We ran r2SCAN on orthorhombic Fe-Co-Pd-Ni compound FeCoPdNi in Pmmm (+3.6% shear strain between [001] and [100]) and found that its density of states within about 0.2 eV of the Fermi level is 0.442 states/eV per atom, its mean Fermi velocity is 4.742 10⁵ m/s, its spin polarisation near the Fermi level is -39.25 % and its largest spin moment on one atom is 3.113 μB.

When monoclinic GeHf5N8 in Pm is calculated with PBE, the mean distance from the Hf site to its 4 nearest neighbours is 2.069 Å.